Simulation summary

At the DFT-LDA level, MgPbTi2O6 (#107) shows a heat of formation of -2.86 eV atom⁻¹. At the PBE+D3(BJ) level, a sheet of delta-GaSe (P63mc) (3 layers) shows a cleaving energy of 0.30 J/m2.